Computed values

crystal	space group	case	method	remark	result
Cd4OF6 (201) surface	P4_2/nmc	-	r2SCAN	-	ionization potential (IP) 6.45 eV
La4Cu3O4S4	I-42m	-	r2SCAN	-	mean atomic volume 17.8 Å³ per atom
CaMg14MnO16	P4/mmm	-	r²SCAN+U	-	phonon mean free path at 50% cumulative lattice thermal conductivity at 300 K (BTE, r2SCAN+U) 131.0 nm; Γ_4ph/Γ_total of heat-carrying phonons at 300 K (r2SCAN+U, BTE) 4.7 %
orthorhombic CaTiO3	Pnma	gap: HSE06, wavelength: 193, period: 100, width: 30, height: 150	an index that was given by hand	with an index that was given by hand	wire-grid polarisation extinction ratio for 193 nm light 29.2 dB; optical transmission through the wire-grid polarizer (WGP) at 193 nm 28 %; film RI at 193 nm 1.96; k (film, λ = 193 nm) 1.35